Computed values

formula & symmetry & case & theory & result \\
\hline
KNaZnTe2 & C2/m, no. 12 & - & DFT-PBE & mean atomic volume 33 Å^3/atom \\
Sr2SiSe4 & P21/c, no. 14 & - & HSEsol & mean atomic volume 27 Å^3/atom \\
Ba2TaO3(BO3) & P21/m, no. 11 & - & DFT (r2SCAN) & rigidity modulus 30 GPa; elastic modulus (E) 81 GPa \\
cubic SrVO3 & Pm-3m & bands: r2scan, kelvin: 600 & r²SCAN+DMFT on the frontier bands at 600 K, paramagnetic & calculated electronic gap of the paramagnetic phase from dynamical mean-field theory applied to the frontier bands 0.0 eV \\